crystal; symmetry; method; modulus of rigidity (G) [GPa]; tensile modulus [GPa]
NiPtS2Cl2; P2/m; r2SCAN+rVV10; 20; 50